Calculated properties

According to transition-state theory on rev-vdW-DF2//r2SCAN+rVV10, the reaction O-H* + RuO4 → O-RuO3(OH)* at a full inhibitor layer of acetic acid (bound by AcOH + OH* → C2H3O2* + H2O; 3.4 per nm²) on amorphous SiO2 with 4.1 OH per nm² (1.45 nm² cell, gas at 10 Pa) (remark: not checked against measurements; one patch of a glass that a learned potential made; the slab has a lower form; with estimated vibrations) has a log10 k_fwd (k_fwd in s⁻¹, adsorbed reactant) at 250 °C of -4.6.